DFT results

With transition-state theory on ωB97M-V//r2SCAN+rVV10, we obtain for the reaction O-H* + SiMe2(nBu)(NMe2) → O-SiMe2(nBu)* + HNMe2 (SiMe2(nBu)(NMe2) = butyl(dimethylamino)dimethylsilane) on a-SiO$_2$ (4.1 OH/nm²) (A = 1.45 nm², P = 10 Pa) (remark: r2SCAN+rVV10 missed its lab check on sticking probabilities; one patch of a glass that a learned potential made; the slab has a lower form; with estimated vibrations) a Arrhenius activation energy of the reaction from the adsorbed state (250 °C) of 0.60 eV, a log10 of the rate constant of the reaction from the adsorbed state in s⁻¹ (250 °C) of 6.1, a log10 of the reverse rate constant in s⁻¹ (250 °C) of 6.4 and a log10 of the reaction probability per collision (250 °C) of -2.9.